CoWGe$_2$Si$_2$ in P4/mmm, No. 123 by MACE-MPA-0 (machine-learned potential) => lowest optical phonon at the zone centre (negative if imaginary) 75.51 cm⁻¹
ZrHfCaPbO$_6$ in F$\bar{4}$3m, No. 216 by MACE-MPA-0 (machine-learned potential) => lowest optical phonon at the zone centre (negative if imaginary) -207.5 cm⁻¹
NiCoFeMn in P3m1, No. 156 by MACE-MPA-0 (machine-learned potential) => lowest optical phonon at the zone centre (negative if imaginary) 88.05 cm⁻¹
TaSi$_2$CGe$_2$ in P3m1, No. 156 by PET-OMAD-S (machine-learned potential) => lowest optical phonon at the zone centre (negative if imaginary) -61.13 cm⁻¹
Ca$_3$CTe in Pm$\bar{3}$m, No. 221, -1.5% uniaxial deformation along [001] by DFT-PBEsol => lowest optical phonon at the zone centre (negative if imaginary) 78.09 cm⁻¹
GaAlSbBi in P3m1, +0.75% biaxial strain in the (0001) plane by DFT-PBE => lowest optical phonon at the zone centre (negative if imaginary) 33.25 cm⁻¹
Al$_3$NPAs in P3m1, No. 156, biaxially strained by -1% in the (0001) plane by DFT-r2SCAN => lowest optical phonon at the zone centre (negative if imaginary) 84.95 cm⁻¹
CoZnOTe in R3m by SevenNet-l3i5 (machine-learned potential) => lowest optical phonon at the zone centre (negative if imaginary) 37.79 cm⁻¹